Calculated properties

With GGA-PBEsol, we obtain for YScV2O8 (I-4) ((001) in-plane biaxial strain of +1.5%, no out-of-plane cell relaxation) a calculated smallest direct gap of 2.529 eV. Calculations on K2RbSc3Se6 (Cm) with WC yield a calculated smallest direct gap of 1.967 eV. With r²SCAN0, we obtain for HgMoO4 (C2/c) (+2.4% uniaxial strain along [100], other dimensions held) a calculated smallest direct gap of 4.683 eV. With r²SCAN, we obtain for barium platinate (Cmcm) a calculated smallest direct gap of 1.048 eV. With HSE, we obtain for Al4PAs3 (I-42m) a calculated smallest direct gap of 2.137 eV. Calculations on KHBr2 (I4/mcm) with HSE yield a calculated smallest direct gap of 5.725 eV. With GGA-PBEsol, we obtain for Li2SrPbSb2 (P-3m1) a calculated smallest direct gap of 0.698 eV. Calculations on Ga2PbBr6 (R3) with r²SCAN+D3(BJ) yield a calculated smallest direct gap of 2.942 eV. Calculations on PbHg3Te4 (P-43m) with revTPSS (remark: doubtful: the gap is so narrow that the bands may be crossed or inverted) yield a calculated smallest direct gap of 0.668 eV. With GW (G0W0@r²SCAN), we obtain for Ga4NP2As (P-4m2) a calculated smallest direct gap of 1.138 eV. With GGA-PBEsol, we obtain for AgCuGa2O4 (P-6m2) (at 4.5 GPa) a calculated smallest direct gap of 1.269 eV. Calculations on BSCl (P2_1/m) with DD-PBE0 yield a calculated smallest direct gap of 4.464 eV.